Simulation summary

Q: What does PBEsol give for orthorhombic SnAu2SrS4 (I222, no. 23)?
A: The hole mass (harmonic mean over directions) is 0.544 m_e, the shear modulus (Hill average) is 6.16 GPa, the Young's modulus (Hill average) is 17.28 GPa, the Poisson's ratio (Hill average) is 0.403, the longitudinal speed of sound in a polycrystal is 2.477 km/s and the transverse speed of sound in a polycrystal is 0.999 km/s.

Task: estimate the r2SCAN result for MnFeGe (Pnma).
Answer: density of states within about 0.4 eV of the Fermi level 0.357 states/eV per atom, spin polarisation near the Fermi level -24.01 % and largest spin moment on one atom 3.176 μB

Task: estimate the HSE06 result for a (010) slab of monoclinic Hg3Cd2STe4 (Cm, no. 8) (6.8 Å film).
Answer: calculated band gap 1.76 eV

Task: estimate the r2SCAN result for a substitutional arsenic impurity at the sulfur site (As_{S}) (next to 1 Re and 2 W) in a sheet of ReWTaS6 (1 in 30).
Answer: lattice constant a 3.221 Å, lattice constant b 16.65 Å, height between the outermost atoms 3.341 Å, mean distance from the doped site to its 3 nearest neighbours 2.546 Å and change in area per atom 0.718 %

Q: What does PBEsol give for triclinic HgCu2SiS2Se2 (P1, no. 1)?
A: The volume is 20.5 Å³ per atom.

Q: What does OFR2 give for orthorhombic IrCaSr2 (Pnma, no. 62)?
A: The density of states within about 0.4 eV of the Fermi level is 0.561 states/eV per atom.

Q: What does PBEsol give for the (11-20) surface of ZrPtGe (P63mc) (8.6 Å film)?
A: The calculated band gap is 0.00 eV.

Task: estimate the PBEsol result for a (100) slab of tetragonal ZnCd4S4Te (I-4m2, no. 119) (6.2 Å film) (remark: doubtful: the cells may differ in a second way, such as a distortion that only some of them made, so their differences needn't come from the stated change).
Answer: surface energy 0.41 J/m²

Q: What does r2SCAN give for Se substituting for S (site 3 of 3) in Zr2SnS6 (P-3m1) (1 in 24)?
A: The calculated widest gap near the Fermi level is 1.200 eV and the calculated gap between filled and empty levels is 1.200 eV.

Q: What does r2SCAN give for a substitutional palladium impurity at the germanium site (Pd_{Ge}) in Cr3Si-type V3Ge (1 in 8)?
A: The lattice constant a is 4.740 Å, the mean distance from the doped site to its 12 nearest neighbours is 2.685 Å and the change in volume per atom is 0.286 %.

Task: estimate the r2SCAN result for a (110) slab of cubic PdScMg2 (F-43m, no. 216) (9.4 Å film).
Answer: mean distance to the nearest neighbour 2.700 Å, distance between the film's outermost nuclei 9.149 Å and shortest distance between two atoms 2.597 Å

Q: What does HSE06 give for a neutral nitrogen vacancy (V_{N}) in orthorhombic GaInNAs (Pmm2, no. 25) (32-atom cell, from the pure elements) (remark: doubtful: it includes the strain energy of another functional's geometry)?
A: The formation energy is 0.47 eV.

Q: What does PBEsol give for Au substituting for Pd in Cs2PdH2 (Pnnm) (1 in 6)?
A: The substitution energy is 0.48 eV.

Task: estimate the PBEsol result for a (001) slab of monoclinic iron(II) niobate (C2/m, no. 12) (11.9 Å film).
Answer: surface energy 0.98 J/m²

Task: estimate the PBEsol result for a neutral barium vacancy (V_{Ba}) in orthorhombic In3ZnPd4Ba2 (C222, no. 21) (30-atom cell, from the pure elements).
Answer: formation energy 2.89 eV

Task: estimate the optPBE-vdW result for a neutral titanium antisite on the germanium site (Ti_{Ge}) in hexagonal PdTiGe (P-6m2, no. 187) (36-atom cell).
Answer: density of states within about 0.4 eV of the Fermi level 0.760 states/eV per atom

Task: estimate the PBEsol result for tetragonal ZrBaN2 (I-42d, no. 122).
Answer: shear modulus (Hill average) 27.76 GPa, Young's modulus (Hill average) 75.21 GPa, elastic constant C11 183.1 GPa and elastic constant C12 68.09 GPa

Task: estimate the HSE06 result for tetragonal Rh2SrAs2 (I4/mmm, no. 139).
Answer: density of states within about 0.4 eV of the Fermi level 0.412 states/eV per atom

Task: estimate the HSE06 result for Cd2SSe (I-42d).
Answer: volume 27.2 Å³ per atom

Q: What does PBEsol give for a (0001) slab of rhombohedral Cu3Ni2Pt (R-3m, no. 166) (12.5 Å film)?
A: The net magnetic moment is 0.15 μB per atom.

Task: estimate the r2SCAN result for a (11-20) slab of anti-CdCl2-type caesium oxide (8.3 Å film).
Answer: electron affinity 0.97 eV
In the lab, Cs2O (R-3m) shows an electron affinity of 0.6 eV (approximate).

Task: estimate the r2SCAN result for Br substituting for Te (site 2 of 2) in In4SbTe3 (I4/mmm) (1 in 12).
Answer: lattice constant a 6.206 Å, lattice constant c 12.36 Å, mean distance from the doped site to its 6 nearest neighbours 3.166 Å and change in volume per atom 0.633 %

Task: estimate the PBEsol result for a substitutional niobium impurity at the zirconium site (Nb_{Zr}) in orthorhombic Ta2TiZrN4 (Pmm2, no. 25) (under -1% of biaxial strain in the (001) plane (on the ordered crystal's own axes), 1 in 4).
Answer: density of states within about 0.4 eV of the Fermi level 0.346 states/eV per atom

Q: What does PBEsol give for rhombohedral RhNaSe2 (R-3m, no. 166)?
A: The hole mass (harmonic mean over directions) is 1.495 m_e, the shear modulus (Hill average) is 28.12 GPa, the Young's modulus (Hill average) is 72.68 GPa, the elastic constant C11 is 130.8 GPa and the elastic constant C12 is 45.29 GPa.